HSE06@PBE predicts that a 2D sheet of GaInSSe [P3m1] (number of layers: 3) (remark: doubtful) has a VBM depth below vacuum of 6.14 eV. GGA-PBE predicts that Ag₃Ca₃Sb₂As [P6̄2m] has a calculated energy band gap of 0.00 eV. GGA-PBEsol gives P_C in lonsdaleite (C) (substituted fraction x = 1/48) a unit-cell edge length a of 2.519 angstrom, a lattice parameter c of 4.201 angstrom, a doped-site bond distance d_avg, averaged over the 4 nearest neighbours of 1.712 angstrom and a change in average atomic volume of 2.604 %. LDA gives ordered Sn₀.₂Si₀.₃Ge₀.₅ [C2] a calculated maximum gap around the Fermi energy of 0.401 eV and a calculated HOMO-LUMO energy gap ΔEHL of 0.401 eV. GGA-PBEsol predicts that the (11-20) surface of CdZnS2 [R3m] (7.9 Å film) has a VBM depth below vacuum of 6.04 eV. GGA-PBE predicts that N substituting for O (site 2 of 3) in Nb2O5 [Pbam] (1 in 20) has a unit-cell edge length a of 5.904 angstrom, a lattice constant b of 12.18 angstrom, a lattice parameter c of 3.645 angstrom, a mean dopant–nearest-neighbour distance of 1.883 angstrom and a change in average atomic volume of 4.846 %. LAK predicts that the (100) ordered Sn₀.₅Si₀.₅O₂ surface [P4̄2₁m] (4.5 Å thick film) has a calculated lowest direct bandgap of 3.602 eV. r2SCAN+SOC predicts that SnPt₂Li [P6₃/mmc] has a calculated energy band gap of 0.00 eV.